Computed values

Ti2N2S (space group Cmc21), uniaxial strain ε = +1% along [001] | GGA-PBEsol | volume per atom: 18 Å3/atom
Sb2S3 (antimony(III) sulfide), two-dimensional (2D) nanosheet | GGA-PBEsol | E_vac − E_VBM: 5.4 eV
AgHfF6 (space group P4/mmm), ordering with P4/mmm symmetry, 33% of pairs unlike | PET-OMAD-S (machine-learned potential) | relative energy E_rel (reference: Fm-3m ordering): 59.68 meV/atom
Pt4ZrHfLi2La2 (space group C222) | SevenNet-0 (machine-learned potential) | formation energy from the elements: -0.8 eV per atom
orthorhombic CsPbBr3 (space group Pnma), -1% biaxial strain in the (010) plane | r2SCAN+rVV10 | average electron effective mass: 0.70 m₀
Al6PAs5 (space group R3) | r2SCAN meta-GGA | calculated smallest direct gap: 2.374 eV
Co3FeSe4S4 (space group C2/m) | rVV10 | volume per atom: 17 Å3/atom
Si2C3 (space group R3m), at 2 GPa | GFN1-xTB (tight binding) (remark: doubtful: it relaxed to a cell whose proportions differ from the given one's by over 8%) | volume per atom: 10 Å3/atom
Ni3PdGe2 (space group P4mm) | PBEsol+SOC | electronic DOS in a window of about ±0.2 eV centered on the Fermi energy: 0.210 states/eV per atom
In2La2O4I3Br (space group I4mm) | HSE06+D3 | calculated band gap: 1.5 eV
GaZnCuIr (space group I-4m2), under biaxial strain of +1.2% in the (001) plane | r2SCAN meta-GGA | volume per atom: 13 Å3/atom
La4PdAg3 (space group Pmm2), -1.5% biaxial strain in the (001) plane | r2SCAN meta-GGA | longest La bond length in the first coordination shell: 3.461 Å | out-of-plane strain normal to (001): 2.188 %
Mg4SeSTe2 (space group Ama2) | PET-MAD-S 1.6 (machine-learned potential) | VRH shear modulus G: 15.80 GPa | Young's modulus (Voigt–Reuss–Hill average): 42.19 GPa | highest zone-center phonon frequency of the computed cell: 317.0 cm⁻¹ | relative energy E_rel (reference: I-4 ordering): 21.14 meV/atom | ν (Hill average): 0.336 | longitudinal wave speed cL in a polycrystal: 4.369 km/s
Pd6TiSc (space group P4/mmm), under biaxial strain of +1% in the (001) plane | r2SCAN meta-GGA | out-of-plane strain normal to (001): -1.289 %
Ti3Nb2ZrGe2Si (space group Amm2), under biaxial strain of -1.2% in the (010) plane | r2SCAN meta-GGA | electronic DOS in a window of about ±0.2 eV centered on the Fermi energy: 0.317 states/eV per atom | total energy per atom referenced to zero strain: 4.813 meV/atom | mean in-plane stress (negative in compression): -3.754 GPa
SnInCo (space group P4mm), at 4 GPa | r2SCAN meta-GGA | cell length a: 3.070 Å | lattice parameter c: 11.59 Å | volumetric mass density: 8.889 g/cc | mean NN distance: 2.739 Å | ⟨d⟩ from the Co site to its 12 NNs: 2.808 Å